First-principles data

HSE06 run on monoclinic HfO2 [P2_1/c, #14], substitutional N on the O site complexed with an interstitial Cu atom (remark: N_O–Cu_i(+5) may not be converged) finished: E(+5/+4) - E_VBM = 0.87 eV, E_CBM - E(+5/+4) = 4.82 eV
r2SCAN run on (CoxPd1−x)2MnAl (x = 0.75) [Fm-3m, #225], random solid solution finished: formation enthalpy = -0.4 eV atom⁻¹
r2SCAN+U run on (100) IrV3O9 surface [C2/c, #15], outermost layer half a plane of Ir, subsurface O finished: outward shift δz of outer Ir atoms with respect to mid-slab = -0.81 Å
HSE06 run on (AgxCu1−x)2CdSiS4 (x = 0.375) [Pmn2_1, #31], random solid solution finished: computed bandgap = 2.2 eV